Simulation summary

Formula	Symmetry	Case	Functional	Remark	Calculated energy band gap [eV]	measured
SiGe	P-6m2	+3.6% shear strain between [0001] and [11-20]	GFN1-xTB (tight binding)	doubtful: the gap is so narrow that the bands may be crossed or inverted	0.11	Si0.5Ge0.5 (alloy, amorphous): optical gap 1.43 eV (film, hydrogenated a-Si,Ge:H, about 50 at.% Ge, magnetron sputtered, Tauc plot)
Mg4MnSe2Te3	Imm2	-	HSE06 hybrid DFT	not the ground state	2.45	-
Ag5Sn	P-62m	-	TM	-	0.00	-
Zn2SSe	P3m1	-	BEEF-vdW	-	1.39	-